## SrGeN2 [P2_1/c]
PBEsol results
V/N: 15.0 Å³ per atom

## Pt2CuAl [I4/mmm]
r2SCAN+SOC results
V/N: 13.7 Å³ per atom

## HfAu4Hg [C2/m]
r2SCAN results
remark: doubtful: it relaxed to a cell whose proportions differ from the given one's by over 8%
V/N: 18.9 Å³ per atom

## ordered Sc0.5In0.25Al0.25N [P4mm]
r2SCAN+D3(BJ) results
V/N: 10.9 Å³ per atom

## Cs3Ag2Cl3Br2 [I4/mmm]
r2SCAN results
V/N: 37.2 Å³ per atom

## InAl4As2Sb3 [Cm]
PBEsol results
V/N: 27.3 Å³ per atom

## CuAgZnSiS2Te2 [C2]
N12 results
V/N: 23.1 Å³ per atom

## Cs2AuAs [Cmcm]
HSE06 results
V/N: 37.7 Å³ per atom

## Ba3In2Bi4 [C2/m]
MACE-MPA-0 (machine-learned potential) results
V/N: 39.0 Å³ per atom

## CaMg5Y4 [P4/mmm]
PET-OMAD-S (machine-learned potential) results
V/N: 27.2 Å³ per atom

## InGa4AlP4Sb2 [Cm]
SOGGA results
V/N: 23.4 Å³ per atom

## La6Pt4CuAuIn6 [P-62m]
HSE12s results
V/N: 24.2 Å³ per atom